Zn2Os2O7 (space group No. 98)
functional: r²SCAN
maximum local magnetic moment: 0.94 μ_B
magnetic polarization J: 0.00 T